a-InGaZnO (In:Ga:Zn = 1:1:2), O atom (bonded to 2 In and 1 Zn; 2.81 Å from the defect) at an O vacancy holding two H (charge 0; as two H on metals; the missing O was bonded to 1 Ga and 2 Zn; nearest metals Ga at 1.9 Å, Zn at 1.9 Å, Zn at 2.1 Å, Zn at 3.1 Å and Ga at 3.3 Å) by HSE06 on r2SCAN geometries (remark: such values missed their lab check; a learned potential made the glass) => quadrupole coupling C_Q of ¹⁷O 5.57 MHz